{"compound": "isolated Mo adatom on 2 ML of pseudomorphic W on Ru(0001)", "method": "DFT (PBEsol)", "remark": "not checked against measurements; the search for paths was incomplete; probably depends on the cell's size; the added element's arrangement is assumed", "ΔE_hop, easy direction [eV]": 0.184, "hopping diffusion barrier along the second easiest direction [eV]": 0.185}
{"compound": "reaction MoH2Cp2* + H* → MoHCp2* + H2* on Si-terminated Mo5Si3(110)", "method": "harmonic transition-state theory on r²SCAN+rVV10//rev-vdW-DF2", "remark": "the same calculation in rev-vdW-DF2 missed its lab check on barriers; a lower path, on which other bonds change too, may exist", "base-10 logarithm of the per-site forward rate constant in s⁻¹ at 200 °C and unit coverages": -6.0, "base-10 logarithm of the per-site forward rate constant in s⁻¹ at 300 °C and unit coverages": -2.6, "base-10 logarithm of the per-site forward rate constant in s⁻¹ at 400 °C and unit coverages": -0.2, "log10(k_rev/s⁻¹) at 300 °C, per site at unit coverages": -3.9}
{"compound": "Ir(CH2CHCH)(ads) → Ir(ads) + CH2CHCH(ads) on IrAl(110), mixed Al/Ir termination, Al(CH3) precoverage 5.9 nm⁻²", "system": "surface cell area 1.02 nm²", "method": "rev-vdW-DF2", "remark": "this method missed its lab check on clean surfaces' barriers; the layer rearranges into a higher form than its reference, and a lower one may exist; an adsorbed state may be short-lived; the saddle is mainly another motion than the bond's breaking", "reaction barrier measured from the adsorbed reactant [eV]": 1.98}
{"compound": "(100) surface of β-ZrF4 with one ZrF4 unit added", "system": "ligand transfer F* + AlCl(CH3)2 → Cl* + AlF(CH3)2, which hands Cl to the added Zr atom (originally bonded to 6 F; already with 1 Cl in place of as many F), 1.54 nm² surface cell", "method": "r²SCAN+rVV10", "r(Cl–Zr) for the newly formed bond, product [Å]": 2.34}
{"compound": "amorphous 5:1:6 indium-gallium-zinc oxide", "system": "In atom (bonded to 5 O; 3.07 Å from the defect) at interstitial H (charge +1; as a hydroxyl; nearest metals In at 2.6 Å, In at 2.6 Å, Zn at 2.7 Å, Zn at 2.7 Å and In at 3.0 Å)", "method": "LAK on r²SCAN geometries", "remark": "such values missed their lab check, which had only other elements; a learned potential made the glass", "QCC C_Q for In-115 [MHz]": 262}
{"compound": "o-HfO2", "space_group": "No. 29", "system": "silicon–titanium defect pair (Si_Hf–Ti_Hf), charge +1, spin 1/2, about C1 symmetry, nucleus: Si with 6 O at 1.77 to 1.86 Å, part of the defect, 1.83 Å from the atom with the most spin", "method": "PBEsol on HSE06 geometries", "remark": "a lower, rearranged state exists; the electron may be partly the host's own", "site spin magnetisation (Voronoi-cell integration) [electrons]": -0.009}
{"compound": "wurtzite GaN", "space_group": "P63mc", "system": "Fe on Ga's site next to interstitial Li, in its lowest form at each charge", "method": "DFT (r2SCAN)", "remark": "not checked against measurements", "lowest principal elastic dipole moment at charge +1 and EF = Ev (positive sign: defect expands the lattice) [eV]": 5.0, "P2 (principal elastic dipole components ordered P1 ≤ P2 ≤ P3, positive = expansive), q = +1, EF = E_VBM [eV]": 8.8, "P1 in the +1 charge state for EF = Ev (elastic dipole principal values ordered P1 ≥ P2 ≥ P3, positive for dilatation of the crystal) [eV]": 9.0}
{"compound": "unsaturated Si bond with three Si back-bonds near the SiO2/Si0.75Ge0.25(001) interface, Si0.75Ge0.25 being strained to Si", "system": "0.8 Å into the Si0.75Ge0.25 from interface 2, total charge 0, reaction: Si-H + NH3 → Si-NH2 + H2", "method": "DFT (r2SCAN)", "remark": "one path at one site in one model; not checked against measurements", "forward activation energy [eV]": 1.03, "back-reaction barrier, Eb,rev [eV]": 0.95, "energy of the final state relative to the initial state [eV]": 0.08}